When the point defect Ga(B) in Ta3B2 (space group No. 127) (with 12.5% gallium) is calculated with LDA (remark: doubtful: the average over energy may be far from the value at the Fermi level itself, and can even change the other way), the density of states within about 0.4 eV of the Fermi level is 0.306 states/eV per atom.

We ran HSE06+D3 on a sheet of ZrTeSe4 (space group C2/m) (2 layers) and found that its calculated band gap is 1.30 eV.

We ran PET-OMat-S (machine-learned potential) on TaNb2Si2 (space group P4/mbm) and found that its formation energy is -0.65 eV/atom.

When the point defect Cl(S) (site 3 of 3) in MgLa3AlS7 (space group No. 173) (1-in-14 replacement) is calculated with optB88-vdW, the calculated widest gap near the Fermi level is 2.251 eV and the calculated gap between filled and empty levels is 0.000 eV.